{"formula": "bare (001) surface of monoclinic HfO2", "case": "F atom (in F3Si; bonded to Si, and to Hf of the surface) of reacted SiF4 (split into F3Si (on Hf and O) and F (on Hf)), surface coverage 0.95 nm⁻²", "xc": "r2SCAN ΔSCF on r2SCAN+rVV10 geometries", "remark": "not checked against measurements; the surface is metastable, as it has a lower form; other products may be lower", "F 1s BE shift (reference: F attached to Si in SiF4 vapor) [eV]": -0.55, "F 1s BE shift, initial-state part (reference: F bonded to Si in gas-phase SiF4) [eV]": 1.32, "F 1s BE shift due to final-state effects, referenced to F bound to Si in SiF4 vapor [eV]": -1.87}